1. Rh3ScSi7 (R-3c), dilute P impurity: DFT-r2SCAN (remark: it replaces Si; with a chemical potential of 0.0 eV for the replaced atom) enthalpy of solution from the pure element 0.70 eV
2. InMoF6 (C2/m): r2SCAN+U+rVV10 E_hull 64 meV atom⁻¹, mass per unit volume 4.91 g cm⁻³
3. ordered Hf0.5Zr0.5O2 (Pc), vacant hafnium site paired with a silicon-on-hafnium substitution (VHf–SiHf), long-range-ordered alloy: PBE0 (remark: the host may rearrange around Si_Hf–v_Hf(0); the host may rearrange around Si_Hf–v_Hf(-1)) transition level ε(0/-) measured from the VBM 2.15 eV
4. MgHg2CdTe4 (I-42m), Cd vacancy: r2SCAN+rVV10 with HSE06 band edges transition level ε(2+/0) measured from the VBM 0.08 eV, transition level ε(2+/0) measured down from the CBM 1.03 eV, transition level ε(0/2-) measured from the VBM 0.42 eV, transition level ε(0/2-) measured down from the CBM 0.70 eV
5. K3P6N11 (P4_132), silicon-on-nitrogen substitution (SiN), 12d site (0.12, 0.2, 0.45): r2SCAN with HSE06 band edges photoluminescence linewidth at 300 K for recombination of a valence-band hole with the defect in charge state -1 0.61 eV
6. monazite-type LaAsO4 (P21/c), (011) surface, ending in O over O and LaAs: DFT-r2SCAN surface energy 0.56 J m⁻²
7. Cd5TeS4 (I-4m2), (100) surface, ending in Cd5TeS4 over Cd5TeS4, from the bulk band edges: DFT-HSE06 VBM depth below vacuum 5.91 eV
8. ordered Sr0.5Ca0.5N (C2/m), (31-1) face, Ca-terminated, with Sr2N4 beneath, from the bulk band edges: DFT-HSE06 VBM depth below vacuum 2.98 eV
9. layered perovskite In2La2BaO7, nitrogen-on-oxygen substitution (NO), site multiplicity 8, Wyckoff letter h, frac. coords 0 0.5 0.11: r2SCAN with HSE06 band edges (remark: further charges may be stable) unpaired-spin count for q = +3 0.00, unpaired-spin count for q = +2 1, unpaired-spin count for q = +1 0.00, unpaired-spin count for q = 0 1, unpaired-spin count for q = -1 0.00
10. ReCeB4 (Pbam), (211) face, terminated by 4 B, with ReB2 beneath: DFT-r2SCAN workfunction 3.84 eV
11. cubic Sc2O3 (Ia-3), vacant oxygen site paired with a nitrogen-on-oxygen substitution (VO–NO): DFT-r2SCAN (remark: at or just beyond a band edge in HSE06) transition level ε(-/2-) measured from the VBM 4.78 eV
12. InAu2Ba5 (I4/mcm), (001) face, In-terminated, with 2 Ba beneath: DFT-r2SCAN workfunction 3.48 eV